Calculated properties

When a Ga interstitial in intermetallic Ni$_{2}$Pt$_{3}$ (space group P-1) is calculated with r2SCAN (remark: with one Ni atom pushed out of its site, with the framework broken), the E$_{b}$ of one added Ga atom is -1.34 eV.